Simulation summary

| Crystal | Space group | Theory | Remark | Enthalpy of formation [eV/atom] |
|---|---|---|---|---|
| MgZrIrCu | F-43m | hybrid DFT (HSE06) | - | -0.52 |
| P2S2Se | Immm | mBEEF | doubtful: it includes the strain energy of another functional's geometry | 0.37 |
| ordered Ba0.5Sr0.5Se0.5Te0.5 | R3m | DFT (r2SCAN) | - | -2.21 |
| LaYSe3 | Fdd2 | rVV10 | doubtful: it includes the strain energy of another functional's geometry | -1.89 |
| Rb2HgSe | Fm-3m | PET-MAD-S 1.6 (machine-learned potential) | - | -0.89 |
| In5GaAs6 | P-4m2 | DFT-PBEsol | - | -0.20 |
| NaLi2AcP2 | P-3m1 | PET-OMat-S+D3(BJ) (machine-learned potential) | - | -0.97 |
| CuAgHgSiSeTe3 | P1 | DFT (r2SCAN) | - | -0.20 |
| Al6C3Te2S | C2 | DFT (r2SCAN) | - | -0.31 |
| AgCu5Sn2 | Amm2 | vdW-DF-cx | doubtful: it includes the strain energy of another functional's geometry | 0.05 |
| LaNiZnGe2 | I-4m2 | rSCAN | doubtful: it includes the strain energy of another functional's geometry | -0.64 |
| Sc3RuRh2 | P-3m1 | DFT-PBEsol | - | -0.86 |